First-principles data

1. Li2In3Ge3 (space group P63cm), (11-23) surface: PBEsol E_surf 0.66 J m-2